compound & symmetry & system & theory & remark & result \\
\hline
hexagonal CoPd5 & No. 189 & spins 120° spiral & PBEsol & - & average nearest-neighbor distance 2.679 angstrom \\
orthorhombic Pt5Zn3 & No. 55 & on the lattice of Pt5Al3 & r²SCAN & - & average nearest-neighbor distance 2.640 angstrom; mean Zn-site bond distance (CN = 12) 2.742 angstrom \\
AlIn2N2P & P3m1 & +3.38% shear strain between [11-20] and [1-100] & r²SCAN & - & average nearest-neighbor distance 2.094 angstrom; shortest Al–neighbor distance in the first coordination shell 1.860 angstrom; distance from Al to its farthest first-shell neighbor 2.167 angstrom \\
orthorhombic Fe2CoAl2Ga2 & No. 69 & -4.5% biaxial strain in the (001) plane, other dimensions held & r²SCAN & - & average nearest-neighbor distance 2.327 angstrom; shortest Fe–neighbor distance in the first coordination shell 2.327 angstrom; distance from Fe to its farthest first-shell neighbor 2.408 angstrom \\
tetragonal Ti3RuZn2 & No. 123 & +3% uniaxial strain along [001], other dimensions held & r²SCAN & - & average nearest-neighbor distance 2.703 angstrom; shortest Ru–neighbor distance in the first coordination shell 2.668 angstrom; distance from Ru to its farthest first-shell neighbor 2.668 angstrom \\
AlB2-type CrB2 & P6/mmm & +1% uniaxial strain along [0001], other dimensions held & PBEsol & - & average nearest-neighbor distance 1.902 angstrom; shortest B–neighbor distance in the first coordination shell 1.725 angstrom; distance from B to its farthest first-shell neighbor 1.725 angstrom \\
Cu5Ag5Sn2 & Pmmm & on the lattice of Ag5Pd5Sn2 & r²SCAN & - & average nearest-neighbor distance 2.762 angstrom; mean Cu-site bond distance (CN = 12) 2.802 angstrom \\
rhombohedral BiFeO3 & R3c & +4.5% shear strain between [1-100] and [0001] & r²SCAN & - & average nearest-neighbor distance 2.003 angstrom; shortest Fe–neighbor distance in the first coordination shell 1.936 angstrom; distance from Fe to its farthest first-shell neighbor 2.200 angstrom \\
NiGaO3 & P63/mmc & on the lattice of MnGaO3 & r²SCAN & - & average nearest-neighbor distance 1.967 angstrom; mean Ni-site bond distance (CN = 6) 2.058 angstrom \\
orthorhombic Mg2Cd2ZnSe5 & No. 44 & on the lattice of Mg2Cd2ZnS5 & r²SCAN & - & average nearest-neighbor distance 2.438 angstrom; mean Se-site bond distance (CN = 4) 2.466 angstrom \\
hexagonal SrFe2O6 & No. 193 & on the lattice of SrRu2O6 & r²SCAN & - & average nearest-neighbor distance 1.979 angstrom; mean Fe-site bond distance (CN = 6) 1.901 angstrom \\
tetragonal Zr2MoGe2 & No. 127 & on the lattice of Ti2MoGe2 & r²SCAN & - & average nearest-neighbor distance 2.513 angstrom; mean Zr-site bond distance (CN = 6) 2.648 angstrom \\
Ta2C & I4/mcm & on the lattice of Ta2B & r²SCAN & - & average nearest-neighbor distance 2.453 angstrom; mean C-site bond distance (CN = 10) 2.457 angstrom \\
rhombohedral KIn2TiCl6 & No. 146 & -3% uniaxial strain along [1-100], other dimensions held & PBEsol & - & average nearest-neighbor distance 2.576 angstrom; shortest In–neighbor distance in the first coordination shell 3.011 angstrom; distance from In to its farthest first-shell neighbor 3.232 angstrom \\
tetragonal Ta5Ga3 & No. 140 & +1.6% biaxial strain in the (110) plane, other dimensions held & r²SCAN & - & average nearest-neighbor distance 2.689 angstrom; shortest Ga–neighbor distance in the first coordination shell 2.589 angstrom; distance from Ga to its farthest first-shell neighbor 2.992 angstrom \\
Ni5S & P-1 & on the lattice of Pd5S & PBEsol & doubtful: the cells may differ in a second way, such as a distortion that only some of them made, so their differences needn't come from the stated change & average nearest-neighbor distance 2.269 angstrom; mean first-shell distance at the Ni site 2.814 angstrom \\
trigonal Hf2VS4Se2 & No. 156 & on the lattice of Mo2VS4Se2 & rev-vdW-DF2 & - & average nearest-neighbor distance 2.476 angstrom; mean Hf-site bond distance (CN = 6) 2.482 angstrom \\
orthorhombic Ca2GeO4 & No. 40 & on the lattice of Sr2GeO4 & r²SCAN & - & average nearest-neighbor distance 1.947 angstrom \\
triclinic Cd3GeO4 & No. 1 & on the lattice of Hg3GeO4 & r²SCAN & - & average nearest-neighbor distance 1.909 angstrom \\
tetragonal Mo6InSi & No. 123 & on the lattice of Mo6AlSi & r²SCAN & - & average nearest-neighbor distance 2.715 angstrom; mean In-site bond distance (CN = 12) 2.815 angstrom \\
TiNb3Se8 & P-3m1 & on the lattice of TiNb3S8 & r2SCAN+D3(BJ) & - & average nearest-neighbor distance 2.533 angstrom; mean Se-site bond distance (CN = 3) 2.546 angstrom \\
tetragonal VMo8 & No. 139 & +2.4% biaxial strain in the (001) plane, other dimensions held & r²SCAN & - & average nearest-neighbor distance 2.746 angstrom; shortest V–neighbor distance in the first coordination shell 2.745 angstrom; distance from V to its farthest first-shell neighbor 2.745 angstrom \\
rhombohedral Mo3Co2Cu3 & No. 155 & on the lattice of Mo3Ir2Cu3 & r²SCAN & - & average nearest-neighbor distance 2.534 angstrom; mean Co-site bond distance (CN = 12) 2.734 angstrom \\
trigonal Mo3CrAl2C2 & No. 156 & +4.5% shear strain between [1-100] and [11-20] & r²SCAN & - & average nearest-neighbor distance 2.215 angstrom; shortest C–neighbor distance in the first coordination shell 1.956 angstrom; distance from C to its farthest first-shell neighbor 2.139 angstrom \\